First-principles data

[r²SCAN+SOC] rock-salt YS in Fm-3m: density of states within about 0.2 eV of the Fermi level = 0.439 states/eV per atom, mean Fermi velocity = 9.020 10⁵ m/s
[HISS] HfTiCu in P4/nmm, (1 1 0) surface plane, 4.3 Å thick film: density of states within about 0.2 eV of the Fermi level = 0.973 states/eV per atom
[mBEEF] Ag3Al in C2/c, (0 0 1) surface plane, 9.4 Å thick film (remark: doubtful): density of states within about 0.2 eV of the Fermi level = 0.319 states/eV per atom
[DFT (PBEsol)] Y3Ni2Si2 in Immm, (100) surface, 8.0 Å film: density of states within about 0.2 eV of the Fermi level = 0.944 states/eV per atom